Crystal & System & Method & Remark & Bond dissociation energy D_0 [eV] \\
\hline
the gas-phase dissociation SiBr3I → SiBr2I + Br & - & B2GP-PLYP-D3(BJ)//ωB97X-D3(BJ) & not checked against measurements & 3.65 \\
reaction ZrCl3Br(g) → ZrCl2Br(g) + Cl(g) & - & PBE0-D3(BJ)//ωB97X-D3(BJ) & not checked against measurements & 4.86 \\
gas-phase dissociation Ru(dmbd)(CO)2 → Ru(dmbd)(CO) + CO & dmbd: 2,3-dimethylbutadiene & B2GP-PLYP-D3(BJ)//ωB97X-D3(BJ) & not checked against measurements & 2.05 \\
loss of O2CH from Fe(O2CH)2 to give Fe(O2CH) in the gas phase & - & PBE0-D3(BJ)//ωB97X-D3(BJ) & not checked against measurements; a ground state's spin is unsure & 4.76 \\